Task: estimate the DFT-PBE result for SrBaHf2O6 in P4/mmm (+0.8% biaxial strain in the (110) plane).
Answer: strain perpendicular to the (110) plane -0.522 %